First-principles data

Formula & Symmetry & System & Functional & Remark & Calculated smallest valence-to-conduction band gap at the same k-point [eV] \\
\hline
lutetium tantalate (LuTaO4) & P-4m2 & under an applied pressure of 9 GPa & GGA-PBE & doubtful & 2.893 \\